[DFT-r2SCAN] La3TiSb5 (P6_3/mcm): plasma frequency = 3.1 eV, RMS Fermi speed = 0.53 ×10⁶ m/s, N(EF) for both spins = 0.36 per eV per atom, λep = 0.36, electron-phonon coupling parameter for transport = 0.47, phonon energy at which the cumulative transport electron-phonon coupling reaches half its total = 12 meV
[r2SCAN+rVV10] Ba3MnS5 (I4/mcm) (remark: may be too low, without LO-TO splitting): high-frequency edge of the phonon DOS = 462 cm-1
[r2SCAN+rVV10] ZrSe2 (zirconium diselenide) (R-3m), at a temperature of 600 K: lattice thermal conductivity κL in the a direction = 5.2 W m-1 K-1, lattice thermal conductivity along [010] = 5.2 W m-1 K-1, κL along c = 1.1 W m-1 K-1
[DFT-r2SCAN] WC-type molybdenum mononitride (P-6m2), at a temperature of 600 K: 3rd-order/2nd-order force ratio in percent for thermal displacements with classical statistics = 25, percentage contribution of four-phonon processes to the scattering of heat-carrying phonons = 4, percentage of κ_lat carried by phonon coherences = 3
[DFT-r2SCAN] LiGaAs2O7 (C2): high-frequency edge of the phonon DOS = 1013 cm-1, maximum ωLO(Γ) = 1013 cm-1, ⟨ωph⟩ = 413 cm-1, Debye temperature θD from the average phonon frequency = 793 K, maximum phonon gap width Δω_max = 179 cm-1, ZPVE = 76.9 meV atom⁻¹
[DFT-r2SCAN] Heusler Cu2MnIn: high-frequency edge of the phonon DOS = 217 cm-1, ⟨ωph⟩ = 138 cm-1, Debye temperature θD from the average phonon frequency = 265 K, maximum phonon gap width Δω_max = 0 cm-1, ZPVE = 25.7 meV atom⁻¹, heat capacity per unit mass at constant volume and 298 K = 0.322 J/g·K
[DFT-r2SCAN] Hf2TiC3 (P-3m1): mean atomic volume = 11.7 Å³/atom
[HSE06+SOC] Li2HfO3 (C2/c), electrons: thermopower at 900 K for a doping level of 1e+18 cm⁻³ = -665 μV K⁻¹, thermopower at 900 K for a doping level of 1e+19 cm⁻³ = -468 μV K⁻¹, thermopower at 900 K for a doping level of 1e+20 cm⁻³ = -280 μV K⁻¹, thermopower at 900 K for a doping level of 1e+21 cm⁻³ = -127 μV K⁻¹
[DFT-r2SCAN] θ-CuAl2 (I4/mcm): calculated Eg = 0.00 eV; vs experiment: band gap = 0 eV (Al2Cu type, a metal, no gap)
[DFT-r2SCAN] Ag2CdSiTeS3 (Cm): mean atomic volume = 24.2 Å³/atom
[DFT-r2SCAN] AmAsO4 (americium arsenate) (I4_1/a): Am-projected mean phonon frequency = 104 cm-1, As-projected mean phonon frequency = 330 cm-1, O-projected mean phonon frequency = 454 cm-1
[DFT-r2SCAN] BaCa(CO3)2 (barium calcium carbonate) (P2_1/m): one-dimensional r.m.s. amplitude of vibration of barium atoms at 0 K = 0.039 Å, one-dimensional r.m.s. amplitude of vibration of calcium atoms at 0 K = 0.047 Å, one-dimensional r.m.s. amplitude of vibration of carbon atoms at 0 K = 0.054 Å, one-dimensional r.m.s. amplitude of vibration of oxygen atoms at 0 K = 0.067 Å
[DFT-r2SCAN] K3Ge(OH)S3·H2O (P-1): Fröhlich polaron constant α of conduction electrons = 3.62, electron polaron binding energy = 89 meV, electron effective mass including polaronic renormalisation = 1.0 mₑ, Frohlich coupling strength for holes = 13.8, mean LO phonon frequency ωLO = 23 meV
[DFT-r2SCAN] BaSbAsO6 (P312): Fröhlich polaron constant α of conduction electrons = 2.34, electron polaron binding energy = 128 meV, electron effective mass including polaronic renormalisation = 0.72 mₑ, mean LO phonon frequency ωLO = 53 meV
[r2SCAN+SOC] Na2MgSi5O12 pyroxene, conduction electrons: thermopower at 600 K for a doping level of 1e+18 cm⁻³ = -479 μV K⁻¹, thermopower at 600 K for a doping level of 1e+19 cm⁻³ = -284 μV K⁻¹, thermopower at 600 K for a doping level of 1e+20 cm⁻³ = -113 μV K⁻¹
[HSE06+SOC] β-As2Te3 (R-3m), holes: thermopower at 900 K for a doping level of 1e+18 cm⁻³ = -62 μV K⁻¹, thermopower at 900 K for a doping level of 1e+19 cm⁻³ = 110 μV K⁻¹, thermopower at 900 K for a doping level of 1e+20 cm⁻³ = 252 μV K⁻¹, thermopower at 900 K for a doping level of 1e+21 cm⁻³ = 122 μV K⁻¹